Calculated properties

[dielectric-dependent r2SCAN hybrid on r2SCAN geometries] InP (space group F-43m), perfect screw dislocation, Burgers vector 1/2⟨110⟩, line along ⟨110⟩, core structure: shuffle set, in the middle of a six-membered ring, dipole array with cores 20 Å apart (remark: the same calculation in r2SCAN missed its lab check; the lowest core is split in two, so its energy depends on the cell): relative core energy ΔE_core (vs the r2SCAN ground-state core) = 0.025 eV/Å